Computed values

Q: What does transition-state theory on optB88-vdW//r2SCAN+rVV10 give for GaCl3 adsorbed on a full inhibitor layer of aniline (bound by aniline + OH* → C6H6N* + H2O; 4.2 per nm²), less one molecule per cell, on non-crystalline HfO<sub>2</sub> with 6.7 surface OH groups per square nanometer (A = 1.19 nm² per cell) (remark: not checked against measurements; one patch of a glass that a learned potential made; with estimated vibrations)?
A: The Arrhenius desorption activation energy of the intact molecule at 250 °C is 1.18 eV, the log10 of the first-order rate constant for molecular desorption in s⁻¹ at 150 °C is 3.7, the log10 of the first-order rate constant for molecular desorption in s⁻¹ at 250 °C is 6.4 and the log10 of the first-order rate constant for molecular desorption in s⁻¹ at 350 °C is 8.3.

Q: What does r2SCAN+rVV10 give for a full inhibitor layer of 1-hexene (bound by BuCHCH2 → C6H11* + ½ H2) on bare TiN(100) (1.78 nm² cell, 3.4 molecules per nm²) (remark: its electronic state is in doubt; the full layer is unfavourable at 200 °C and 100 Pa; this layer may not form)?
A: The work function is 3.40 eV.

Task: estimate the transition-state theory on ωB97M-V//r2SCAN+rVV10 result for the reaction O-H* + Mo(MeCp)(CO)2(NO) → O-Mo(CO)2(NO)* + MeCpH (Mo(MeCp)(CO)2(NO) = dicarbonyl(methylcyclopentadienyl)(nitrosyl)molybdenum) at a full inhibitor layer of bis(dimethylamino)dimethylsilane (bound by SiMe2(NMe2)2 + H* → SiC4H12N* + C2H7N; 2.1 per nm²), less one molecule per cell, on non-crystalline SiO<sub>2</sub> with 4.1 surface OH groups per square nanometer (1.45 nm² slab cell, gas phase at 10 Pa) (remark: not checked against measurements; a higher saddle may lie on the way; an unconfirmed saddle; one patch of a glass that a learned potential made; the reference layer relaxed to a lower form; the slab has a lower form; with estimated vibrations).
Answer: Arrhenius activation energy of the reaction from the adsorbed state at 250 °C 1.87 eV, log k (base 10, k in s⁻¹) for the surface reaction from the adsorbed state at 250 °C -6.1, base-10 logarithm of the reverse rate coefficient in s⁻¹ at 250 °C 3.3 and log10 of the probability of reaction per gas-surface collision at 250 °C -16.6